First-principles data

B3LYP-D4/C-PCM with no outer waters gives the aqueous species Ti(C$_3$H$_2$O$_4$)(H$_2$O)$_4$⁺ (octahedral, doublet, ligand bound by 2 carboxyl O; ligand, in any protonation state: malonate) a harmonic wavenumber of the highest-frequency mode of 3820 cm-1.
B3LYP-D4/C-PCM with no outer waters predicts that [WCl$_5$(H$_2$O)]⁻(aq) (spin-1 octahedral complex) (remark: a species may have a lower form) has a harmonic wavenumber of the highest-frequency mode of 3779 cm-1.